Formula & Space group & Case & Functional & Remark & Result \\
\hline
HZO & Pc, #7 & Sc replacing Hf adjacent to H in an interstitial position, ordered alloy, lowest-energy configuration for each charge state & DD-r2SCAN & not checked against measurements & lowest diagonal component of the elastic dipole tensor in its principal axes, for charge state -2 and a Fermi level at the valence band edge (positive if it swells the crystal) -2.3 eV; intermediate principal double-force moment of the defect (elastic dipole, positive = expansive), charge -2, Fermi level at the top of the valence band 8.2 eV; elastic dipole tensor, max. principal value (q = -2, E$_F$ at VBM, > 0 for expansion) 13.2 eV \\
Nb$_2$O$_5$ in the amorphous state & - & reaction Nb-O + H2 → Nb-H + H-O of one molecule with one Nb-O bond, for cleavage of one 3.99 Å bond selected for a low transition-state energy, where the attacked Nb has 6 O neighbors and the departing O has 2 Nb neighbors, with angles of 55° and 167° to the bond at that O & transition-state theory on r2SCAN+rVV10 & not checked against measurements; a learned potential made the glass; other bonds change too; may be several orders of magnitude too high; the search is unsure in glasses with a metal; reducing the cations instead may be far more favourable; the attacked bond doesn't fully break; no tunnelling or back reaction & log10 of the first-order rate constant in s⁻¹ at 25 °C for a molecule adjacent to the bond 2.4 \\
Ta solute at the Σ13(431)[$\bar{1}$11] symmetric tilt grain boundary of fcc Cu & - & solute in place of Cu, solute density per area 3.07 nm⁻² & r2SCAN + Landauer transport & this method missed its lab check on pure metals' clean boundaries; may not be converged & additional specific resistance due to the solute 0.508 fΩ m²; RA 0.649 fΩ m²; mean electron reflection probability 42.9 %; G/A (Landauer) 0.6602 ×10¹⁵ S/m² \\
reaction CH3OH* → CH3* + OH* on Ru(0001) precovered with 1.3 cod per nm² & - & 1.59 nm² cell, cod: 1,5-cyclooctadiene & RPBE//rev-vdW-DF2 & not checked against measurements & ΔE$_r$ (each adsorbed species calculated separately) -0.37 eV \\
4H-SiC:O (P63mc, [O] = 3.0×10²¹ cm⁻³, 6.25% of C sites) & - & periodic array of neutral dopants, hexagonal site beside 4 Si, at the undoped r2SCAN lattice, site symmetry m, no SOC & r²SCAN & not checked against measurements; the structure may be peculiar to so small a cell; another form is close in energy, and other methods may prefer it; one dopant per cell can't show mixed charge states & number of free carriers per dopant atom in the host bands 0.00 \\
O-covered Ir(111) (0.25 ML, fcc sites, 2×2) & - & Br atom (in Br2Si; bonded to Si) of reacted SiBr4 (split into Br2Si (on Ir and O) and 2 × Br (on Ir)), adsorbed at an areal density of 0.98/nm² & RPBE ΔSCF on r2SCAN+rVV10 geometries & its lab check passed, but had no case like this; other products may be lower & E$_B$(Br 3d5/2) (E$_F$ = 0, calibrated to one experimental line) 68.95 eV \\
TiCl$_4$(ads) on TiSi$_2$(111) (C54 phase, Si-terminated, precovered with CH$_3$ at 8.8 × 10¹⁴ cm⁻²) & - & 1.36 nm² surface supercell & RPBE//rev-vdW-DF2 & may include a further rebuilding of the surface; a rough estimate, and no saddle; the path's top lies elsewhere & ΔE$_{pen}$ of the molecule through the layer, relative to the free gas-phase molecule 3.02 eV \\
the gas-phase protolysis HfI4 + CH3CH(CH3)OH → Hf(CH3CH(CH3)O)I3 + HI & - & - & transition-state theory with Eckart tunneling on PBE0-D3(BJ)//ωB97X-D3(BJ) & the same calculation in ωB97M-V missed its lab check on rates & log₁₀ of the rate coefficient in cm³ molecule⁻¹ s⁻¹ at 100 °C in the high-pressure limit -14.1; log₁₀ of the rate coefficient in cm³ molecule⁻¹ s⁻¹ at 200 °C in the high-pressure limit -14.2; log₁₀ of the rate coefficient in cm³ molecule⁻¹ s⁻¹ at 300 °C in the high-pressure limit -14.3; log₁₀ of the rate coefficient in cm³ molecule⁻¹ s⁻¹ at 400 °C in the high-pressure limit -14.3 \\